| formula | space group | case | theory | remark | electron effective mass [m0] |
|---|---|---|---|---|---|
| Br3 Cl2 Cs2 Ge1 I1 | Cm, no. 8 | - | DFT (PBEsol) | - | 0.32 |
| Ga3Al3SbP2As3 | Cm | - | DFT (PBEsol) | doubtful | 0.24 |
| Bi1 Sb1 Se1 Te2 | R-3m, no. 166 | 2D sheet, 1 layer | MS0 | - | 0.10 |
| In3GaSe3S | Pm | sheet, 1 layer | DFT-LDA | - | 0.17 |
| BeCuGaSe3 | Cm | - | TASK | doubtful | 0.21 |
| As4 Be2 Si1 Sn1 | I-4, no. 82 | - | MS1 | - | 0.31 |
| Cl2 F2 H1 Na5 | C2/m, no. 12 | - | r2SCAN meta-GGA | - | 0.74 |
| Cd4 Hg1 S4 Se1 | Imm2, no. 44 | - | TM | - | 0.09 |
| Ca1 P4 Sr2 | Fdd2, no. 43 | - | TASK | - | 0.86 |
| In6 S3 Se2 Te1 | Cm, no. 8 | 2D sheet, 2 layers | r²SCAN+D3(BJ) | - | 0.20 |
| Br2 Cl3 Cs2 In1 | Fmm2, no. 42 | - | r2SCAN meta-GGA | - | 0.61 |
| PbMn2Br6 | C2/m | sheet, 2 layers | rVV10 | doubtful: the k-points may have missed a band edge, or a crossing of bands | 1.74 |
| Cs3H2F | I4/mmm | - | r2SCAN meta-GGA | - | 0.54 |
| In2 O7 Ti2 | C2/m, no. 12 | - | MS-B86bl | - | 0.84 |
| ordered ReS1.5Se0.5 | P-1, no. 2 | - | HSE06+D3(BJ) | - | 0.62 |
| As2 In1 P4 Se12 Tl1 | P1, no. 1 | - | DFT (PBEsol) | - | 0.33 |
| Ca2MgPAs | Cmc21 | - | r²SCAN+rVV10 | - | 0.37 |
| Ba2 Br2 C1 N2 | C2/m, no. 12 | - | TASK | - | 1.59 |
| MgCd2SSe2 | Imm2 | - | vdW-DF | - | 0.15 |
| Br6 Cu2 Te1 | R-3, no. 148 | - | DFT-LDA | - | 0.55 |
| Cs1 F1 I1 | I4/mmm, no. 139 | - | HSE12 | - | 0.98 |
| I2 La2 Pb1 | P-3m1, no. 164 | 2D sheet, 1 layer | HSE06+D3(BJ) | - | 0.25 |
| Ag1 Cd1 Li1 S2 Se2 Si1 | P1, no. 1 | - | mBJ | - | 0.29 |
| CsClF | I4/mmm | - | DFT-LDA | - | 1.73 |
| Ag2ClI | I-42d | - | DFT (PBEsol) | - | 0.19 |
| Mg1 Sn5 Te6 | C2/m, no. 12 | - | vdW-DF3-opt1 | doubtful: the gap is so narrow that the bands may be inverted | 0.21 |
| Au1 Ba2 Br1 S2 | R-3m, no. 166 | - | r2SCAN meta-GGA | - | 0.72 |
| SnCd2HgSe4 | I-4 | - | DFT (PBEsol) | - | 0.27 |
| Cs5 K1 S6 | Amm2, no. 38 | - | DFT (PBEsol) | - | 0.57 |
| BeCdSi2P4 | I-4 | - | DFT-LDA | - | 0.33 |
| Pb2 Se3 Sn2 Te1 | Amm2, no. 38 | - | rVV10 | doubtful: the gap is so narrow that the bands may be inverted | 0.16 |
| BeAg2SnS4 | I-42m | - | mBEEF | - | 0.22 |